baddeleyite-type HfO₂, Al_Hf-Sc_Hf associate, charge -1, spin 1/2, about C1 symmetry, nucleus: Hf with 7 O at 2.04 to 2.25 Å, 6.7 Å from the atom with the most spin; PBEsol on HSE06 geometries (remark: this charge is never the stable one); Voronoi spin population of the atom 0.001 electrons